First-principles data

tetragonal Pt$_{3}$Ni$_{2}$Au [P4/mmm], under an applied pressure of 7.5 GPa; hybrid DFT (HSE06) (remark: doubtful; without LO-TO splitting); highest Γ-point phonon frequency: 266 cm-1
hexagonal ZnV$_{4}$GaC$_{2}$ [P$\bar{6}$m2]; N12; ΔE$_{f}$: -0.52 eV per atom
HfZr2S2Se4 [P3m1], at 6 GPa; HSE06+D3(BJ); atomic volume: 20.7 Å³/atom
orthorhombic Ta$_{2}$VIr$_{3}$Rh$_{3}$Zn$_{3}$ [Imm2]; AM05 (remark: doubtful: it includes the strain energy of another functional's geometry); ΔE$_{f}$: -0.51 eV per atom
monoclinic Rb$_{2}$Zn$_{2}$OSe$_{2}$ [C2/m], under uniaxial strain of +1% in the [100] direction; DFT (r2SCAN); lowest q = 0 optical phonon frequency ν$_{opt}$ (minus sign if imaginary): 68.96 cm-1; average high-frequency dielectric constant: 4.360; long-wavelength refractive index n$_{∞}$ averaged over polarisation directions: 2.088
trigonal Sn$_{3}$TiS$_{2}$Se$_{3}$ [P3m1]; optB88-vdW; atomic volume: 25.5 Å³/atom
triclinic SrAg$_{2}$GeS$_{3}$Se [P1]; DFT-PBEsol; ΔE$_{f}$: -0.74 eV per atom
orthorhombic BaAgSn [Imm2]; rev-vdW-DF2 (remark: doubtful: it includes the strain energy of another functional's geometry); ΔE$_{f}$: -0.57 eV per atom